crystal	symmetry	system	theory	remark	result
BCl3 precursor or reactant on an unpassivated monoclinic HfO2(-111) surface	-	coverage 0.76 per nm², intact	HSE06-D3//r2SCAN+rVV10	not checked against measurements	adsorption energy (negative if bound) -3.12 eV
gaseous AuI⁺	-	doublet, cation of: gold monoiodide	ωB97X-D3(BJ)	-	Au partial atomic charge (Hirshfeld) 0.55 e; I partial atomic charge (Hirshfeld) 0.46 e; net Hirshfeld spin population at the Au site 0.09; net Hirshfeld spin population at the I site 0.91
amorphous InGaZnO4 of low density (5.53 g/cm³)	-	Ga atom (neighbours O at 1.81, 1.84 and 1.89 Å; H at 1.63 Å; nearest metal Ga at 2.99 Å; 1.63 Å from the defect) at an O vacancy holding one H (charge +1; as H on metal; the missing O was bonded to 1 In, 1 Ga and 1 Zn; nearest metals Ga at 1.7 Å, Zn at 2.0 Å, In at 2.3 Å, Ga at 2.8 Å and Ga at 3.3 Å)	HSE06 ΔSCF on r2SCAN geometries	not checked against measurements; a learned potential made the glass; includes a lasting rearrangement of the glass; without the cell's charged background, about 0.2 eV higher per unit of positive charge	Ga 2p XPS binding energy shift vs. the mean over Ga atoms in the defect-free film 0.92 eV
TiO2:Mg (rutile, 1 Mg_Ti + 1 V_O in 8 f.u.)	-	lowest arrangement found, (001) film at -2% biaxial strain, space group Cm	HSE06 on r2SCAN+rVV10 geometries	not checked against measurements	calculated bandgap 3.8 eV
cyclo-CH2CH2CH2CHCH adsorbed on Ru(10-15)	-	-	RPBE//rev-vdW-DF2	the same calculation in rev-vdW-DF2 missed its lab check on binding energies	harmonic free energy of adsorption at 10 Pa and 200 °C 0.47 eV; harmonic free energy of adsorption at 10 Pa and 300 °C 0.75 eV; harmonic free energy of adsorption at 10 Pa and 400 °C 1.02 eV
clean AlN(10-10)	-	surface Al atom (bonded to 3 N, and to O of the adsorbate; level with the adsorbate-free surface's top heavy atom) beside intact adsorbed CO2, coverage 1.08 per nm²	r2SCAN ΔSCF on r2SCAN+rVV10 geometries	its lab check passed, but had no case like this; its calibration, in a metal, may not carry over	Al 2p3/2 binding energy (referenced to the vacuum level of the adsorbate-free surface, calibrated to one measured line) 79.14 eV
amorphous 3:1:1 indium-gallium-zinc oxide	-	In atom (neighbours O at 2.11, 2.13, 2.16, 2.16, 2.17 and 2.33 Å; nearest metal Zn at 3.11 Å; 2.46 Å from the defect) at interstitial H (charge +1; as a hydroxyl; nearest metals In at 2.4 Å, In at 2.5 Å, In at 2.6 Å, Ga at 3.1 Å and In at 3.1 Å)	r2SCAN	not checked against measurements; a learned potential made the glass; without the cell's charged background, about 0.2 eV higher per unit of positive charge; with the core hole its sign may differ	ΔEB(In 1s, initial state) with respect to the pristine-film In average 0.01 eV; In 1s BE shift (initial state only, same atom, defective minus pristine) 0.44 eV
4H-SiC	P63mc	interstitial C next to interstitial C, 4H polytype, charge +1, spin 1/2, about Cs symmetry, nucleus: C with 4 Si at 1.80 to 1.90 Å, 2.8 Å from the atom with the most spin, mean of 2 alike	r2SCAN on HSE06 geometries	-	spin density integrated over the atom's Voronoi cell 0.064 electrons
indium zinc oxide (amorphous, 1 In per 3 Zn)	-	Zn atom (bonded to 4 O at 1.88 to 2.02 Å), defect-free, quenched sample 1	LAK on r2SCAN geometries	such values missed their lab check; a learned potential made the glass	⁶⁷Zn quadrupole coupling constant (C_Q) -15.4 MHz
clean (111) surface of copper	-	reaction Hf(OtBu)4 → C16H35HfO4* + H* (by C-H scission; Hf(OtBu)4 = tetrakis(tert-butoxo)hafnium) at a full inhibitor layer of butanethiol (bound by BuSH → C4H9S* + ½ H2; 6.1 per nm²), 1.48 nm² cell, gas at 10 Pa	transition-state theory on optB88-vdW//r2SCAN+rVV10	not checked against measurements; a surface atom is drawn up, over an unknown barrier; from a constrained structure, not a true saddle; the final products' energy is unknown; with estimated vibrations	log10 of net reaction events per site per second at 150 °C, disregarding competing reactions -41.3; log10 of net reaction events per site per second at 250 °C, disregarding competing reactions -34.5; log10 of net reaction events per site per second at 350 °C, disregarding competing reactions -29.8
pair of neutral Rh and Tl atoms in vacuum	-	lowest electronic state found, classical scattering by the repulsive part of the potential, by centre-of-mass energy	scalar-relativistic r2SCAN	not checked against measurements	σMT(E = 100 eV) 5.62 Å²; σMT(E = 300 eV) 3.68 Å²; σMT(E = 1000 eV) 2.12 Å²; σMT(E = 3000 eV) 1.19 Å²
alpha-quartz SiO2	P3_221	N at the O position neighboring P at the Si position, charge -1, spin 1/2, about C1 symmetry, nucleus: P with 1 N at 1.56 Å and 3 O at 1.65 to 1.79 Å, part of the defect and with the most spin	HSE06	this charge is never the stable one; the isotropic part lacks core polarization	eigenvalue of A(³¹P) closest to zero 2678 MHz; median-magnitude eigenvalue of A(³¹P) 2712 MHz; largest-magnitude principal value of the ³¹P hyperfine tensor 3109 MHz